DFT results

HSE06 predicts that KTh2V3O12 [I41/a] has a theoretical electronic band gap of 4.37 eV.
r²SCAN predicts that Ra3Co(CN)3 [P63/m] has a volumetric mass density of 6.11 g cm⁻³, an energy above the convex hull of competing phases of -90 meV/atom and a cohesive energy of 5.25 eV/atom.
r²SCAN gives Sr(HF2)2 [P4/mmm] a volumetric mass density of 3.10 g cm⁻³, an energy above the convex hull of competing phases of 22 meV/atom and a cohesive energy of 4.21 eV/atom.
r²SCAN gives VFeCo [I4mm] a mean atomic volume of 12.0 Å^3/atom.
DD-RSH-CAM with spin-orbit coupling gives Bi2I5Cl [Cm] a theoretical DD-RSH-CAM direct–fundamental gap difference E_g,dir − E_g of 0.07 eV.
HSE06 predicts that LiBiTe2 [R-3m] has an E_f of -0.58 eV/atom.
HSE06 predicts that Li3CuS2 [Ibam] has a theoretical electronic band gap of 3.11 eV.
PBE gives CaZnGa4 [P-6m2] a minimum plasma energy ħω_p over all directions of 6.89 eV, a max. eigenvalue of the ω_p tensor of 7.23 eV, a v_F (rms) of 9.69 10⁵ m/s, an electron mean free path–resistivity product λρ_0 of 10.2 10⁻¹⁶ Ω m², a product of bulk resistivity and mean free path along the most favourable axis of 9.3 10⁻¹⁶ Ω m² and a product of bulk resistivity and mean free path along the least favourable axis of 10.6 10⁻¹⁶ Ω m².
r2SCAN+rVV10 gives NaCdAs [Pnma] a m_h* along the heaviest direction of 0.84 m0, a splitting between the top two valence bands at the VBM of 0.00 eV, a minimum interband spacing to the next-higher band over near-edge electron states of 0.53 eV, a minimum splitting between the top two valence bands near the VBM of 0.00 eV and a max(⟨m_e*⟩, ⟨m_h*⟩) of 0.63 m0.
HSE06 predicts that NaLi2Cl3 [Cmc21] has a theoretical minimum direct energy gap of 6.65 eV.
r²SCAN predicts that NaLiF2 [P-4m2] has an electronic dielectric constant of 1.75.
r²SCAN gives Ag2MgGeSe4 [I-42m] a m_h* along the heaviest direction of 0.961 m0 and a splitting between the top two valence bands at the VBM of 0.00 eV.
r²SCAN gives LiCu5P2 [Immm] a magnetization M of 0.00 μB/atom.
r²SCAN predicts that L12 TaIr3 [Pm-3m] has a lowest principal value of ρ_e-ph at 300 K from the r2SCAN functional of 7.75 μΩ-cm.
r²SCAN gives Rb(AsF3)(BF4) [P1] a magnetization M of 0.00 μB/atom.
PBEsol gives ThVB4 [Cmmm] a direction-averaged CLTE (PBEsol, full QHA, T = 300 K) of 5.1 ppm/K and a fraction of the positive thermal expansion canceled by negative-Grüneisen modes at 300 K (PBEsol) of 0.0 %.
r²SCAN predicts that Ta2B2O7(C2O4) [Cm] has an electronic dielectric constant of 2.61.
PBEsol gives PbNb2CCl2 [P-3m1] a theoretical electronic band gap of 0.00 eV.
HSE06 predicts that Li2BaGeS4 [I-42m] has a theoretical minimum direct energy gap of 3.15 eV. As measured, it has a band gap of 3.66 eV (tetragonal).
r²SCAN predicts that YB3O6 [P-6c2] has a magnetization M of 0.00 μB/atom.
r²SCAN gives PtGeTe [Pca21] a volumetric mass density of 10.48 g cm⁻³, an energy above the convex hull of competing phases of 14 meV/atom and a cohesive energy of 4.44 eV/atom.
r2SCAN+U predicts that Cs2LiCoF6 [P-3m1] has a volumetric mass density of 4.50 g cm⁻³ and an energy above the convex hull of competing phases of -1 meV/atom.
r²SCAN gives ZnTi(BO3)2 [R-3] an electronic dielectric constant of 4.44.
r2SCAN, averaged at 300 K gives Rb2ZrO3 [Cmc21] a mean hole effective mass m_h* of 22.90 m0.